Calculations on ordered Mo0.25W0.75O3 in Im-3m with DFT-PBE (remark: doubtful: the cell and its end members may not have kept one structure) yield a ΔH_mix relative to WO3 (Pm-3m) and MoO3 (Pm-3m) of 1.186 meV per atom.

Calculations on Mo3WO12 in Im-3m with DFT-PBEsol (remark: doubtful: it includes the strain energy of another functional's geometry) yield a ΔH_mix relative to WO3 (Pm-3m) and MoO3 (Pm-3m) of 2.625 meV per atom.